Simulation summary

clean GaN(10-10) slab, surface Ga atom (bonded to 3 N, and to C of the adsorbate; 0.1 Å below the adsorbate-free surface's top heavy atom) beside intact adsorbed hexafluoroacetylacetone (enol), coverage 1.01 per nm²; r2SCAN ΔSCF on r2SCAN+rVV10 geometries (remark: its lab check passed, but had no case like this; its calibration, in a metal, may not carry over; at best metastable, as a reacted form is lower); Ga 2p3/2 BE (vs. E_vac of the adsorbate-free surface, one-point calibration to experiment) 1122.25 eV
bare (010)-oriented β-Ga2O3 surface, surface Ga atom (bonded to 5 O; 1.7 Å below the adsorbate-free surface's top heavy atom) beside reacted GaEt3 (split into C4H10Ga (on O) and C2H5 (on Ga)), coverage 0.73 per nm²; PBEsol ΔSCF on r2SCAN+rVV10 geometries (remark: its lab check passed, but had no case like this; the surface is metastable, as it has a lower form; its calibration, in a metal, may not carry over; other products may be lower); Ga 2p3/2 BE (vs. E_vac of the adsorbate-free surface, one-point calibration to experiment) 1123.25 eV
hydroxylated (0001) surface of α-Al2O3 with a bridging OH density of 15.3 nm⁻², Ga atom (in Cl5Ga2; bonded to 3 Cl, and to 3 O of the surface) of the adsorbed product of the step O-H* + Ga2Cl6 → O-Ga2Cl5* + HCl, coverage 0.73 per nm²; r2SCAN ΔSCF on r2SCAN+rVV10 geometries (remark: its lab check passed, but had no case like this; its calibration, in a metal, may not carry over; the product may have lower forms); Ga 2p3/2 BE (vs. E_vac of the adsorbate-free surface, one-point calibration to experiment) 1122.34 eV
bare Al(111) surface, Ga atom (in C4H10Ga; bonded to 2 C, and to 3 Al of the surface) of reacted GaEt3 (split into C4H10Ga (on Al) and C2H5 (on Al)), coverage 0.91 per nm²; RPBE ΔSCF on r2SCAN+rVV10 geometries (remark: its lab check passed, but had no case like this; its calibration, in a metal, may not carry over; other products may be lower); Ga 2p3/2 BE (vs. EF, one-point calibration to experiment) 1116.11 eV
clean GaAs(110) slab, surface Ga atom (bonded to 3 As, and to C of the adsorbate; 0.3 Å below the adsorbate-free surface's top heavy atom) beside intact adsorbed AlMe3, coverage 0.74 per nm²; r2SCAN ΔSCF on r2SCAN+rVV10 geometries (remark: its lab check passed, but had no case like this; its calibration, in a metal, may not carry over); Ga 2p3/2 BE (vs. E_vac of the adsorbate-free surface, one-point calibration to experiment) 1121.46 eV
hydroxyl-terminated wurtzite ZnO(0001) with bridging OH at a surface density of 5.6 nm⁻², Ga atom (in CH4GaO; bonded to O and C, and to 2 O of the surface) of the adsorbed product of the step O-GaMe2* + H2O → O-GaMe(OH)* + CH4 (earlier: GaMe3 binds at O-H and loses Me as CH4), coverage 0.92 per nm²; HSE06 ΔSCF on r2SCAN+rVV10 geometries (remark: its lab check passed, but had no case like this; the slab has an unscreened polarization field; the slab's own field lowers the top's lines by roughly 0.2 eV against the substrate's; its calibration, in a metal, may not carry over; the product may have lower forms); Ga 2p3/2 BE (vs. E_vac of the adsorbate-free surface, one-point calibration to experiment) 1120.32 eV
bare TiN(100), Ga atom (in C4H10Ga; bonded to 2 C, and to N and Ti of the surface) of the adsorbed product of the step GaEt3 → GaEt2* + Et*, coverage 0.86 per nm²; RPBE ΔSCF on r2SCAN+rVV10 geometries (remark: its lab check passed, but had no case like this; its calibration, in a metal, may not carry over; the product may have lower forms); Ga 2p3/2 BE (vs. EF, one-point calibration to experiment) 1116.22 eV
amorphous InGaZnO4 with a surface OH density of 6.9 nm⁻², surface Ga atom (bonded to 3 O, and to O of the adsorbate; 1.5 Å below the adsorbate-free surface's top heavy atom) beside the adsorbed product of the step O-Ta(NtBu)(NEt2)2* + H2O → O-Ta(NtBu)(NEt2)(OH)* + HNEt2 (earlier: Ta(NtBu)(NEt2)3 binds at O-H and loses NEt2 as HNEt2), coverage 0.86 per nm²; HSE06 ΔSCF on r2SCAN+rVV10 geometries (remark: its lab check passed, but had no case like this; one small patch, and a learned potential made the glass; the surface is metastable, as it has a lower form; its calibration, in a metal, may not carry over; the product may have lower forms); Ga 2p3/2 BE (vs. E_vac of the adsorbate-free surface, one-point calibration to experiment) 1122.41 eV